DFT results

HgCdTe2 (space group P63mc), on the lattice of HgZnTe2
functional: DFT-PBEsol
remark: doubtful: the gap is so narrow that the bands may be crossed or inverted
calculated smallest valence-to-conduction band gap at the same k-point: 0.052 eV

indium gallium aluminum arsenide (InGa3Al3As7) (space group No. 160)
functional: DFT-HSE06
calculated smallest valence-to-conduction band gap at the same k-point: 1.191 eV
harmonic average of the effective mass of holes over crystal directions: 0.247 m0

potassium calcium titanium selenide (K2CaTiSe4) (space group No. 10)
functional: DFT-HSE06
calculated smallest valence-to-conduction band gap at the same k-point: 0.971 eV

platinum(II) sulfide (PtS) (space group No. 84), biaxially strained by -1% in the (100) plane
functional: DFT-PBEsol
calculated smallest valence-to-conduction band gap at the same k-point: 0.260 eV
experiment: unstrained PtS (P42/mmc): optical gap 0.8 eV (300 K, direct)